Simulation summary

According to r2SCAN, Fe3Pd2CuSb3(001) surface in Cmme has an adsorption energy E_ads of H at the r2SCAN level of 0.53 eV, a ΔE_CO* (r2SCAN) of -0.68 eV and an E_ads(H) − E_ads(CO) (r²SCAN) of 1.21 eV.
At the r2SCAN level, the (101) surface of V4ZnGe3 in I4/mcm shows an adsorption energy E_ads of H at the r2SCAN level of -0.65 eV, an adsorption energy E_ads of N at the r2SCAN level of -1.49 eV and a r2SCAN adsorption energy of H relative to that of N of 0.83 eV.